Simulation summary

- Zr2O6C (P-1, #2): r2SCAN+rVV10 formation energy -2.96 eV per atom
- Co4Nd2CaSr (Pm, #6): r2SCAN meta-GGA shear modulus 15 GPa, Young's modulus 40 GPa